Nb2Mn3Pt in R-3m / DFT (r2SCAN) / mean atomic volume 15.3 A^3/atom
C8H16CuN6O7 in P-1 / r2SCAN+rVV10 / mean atomic volume 9.1 A^3/atom